Simulation summary

Task: estimate the HSE06 on r2SCAN geometries result for an O atom (neighbours In at 2.05 Å (which has 5 O), In at 2.06 Å (5 O), In at 2.14 Å (5 O); 2.54 Å from the defect) at an O vacancy with one H 3.5 Å away (charge -1; as H on metal; the missing O was bonded to 3 In and 1 Zn; the metals nearest to the vacant site are In at 1.9 Å, In at 2.2 Å, In at 2.2 Å, In at 2.4 Å and Zn at 2.9 Å) in amorphous In-Ga-Zn-O (In:Ga:Zn = 4:2:3) (remark: such values missed their lab check; a learned potential made the glass; it may ionize in a larger cell; metals trap two of the electrons, and in HSE06 such forms are almost never as stable as charge +1).
Answer: quadrupole coupling C_Q of ¹⁷O 3.23 MHz and field-gradient asymmetry η 0.31

Q: What does LAK on r2SCAN geometries give for an O atom (bonded to 4 Zn; 3.16 Å from the defect) at an O vacancy (charge +2; the missing O was bonded to 1 In and 3 Zn; nearest metals Zn at 1.7 Å, Zn at 1.9 Å, Zn at 2.5 Å, In at 2.7 Å and Zn at 3.3 Å) in a-In-Zn-O (cation ratio In:Zn = 1:5) (remark: such values missed their lab check; a learned potential made the glass; includes a lasting rearrangement of the glass; the sign means little, as η is near 1)?
A: The quadrupole coupling C_Q of ¹⁷O is -2.99 MHz.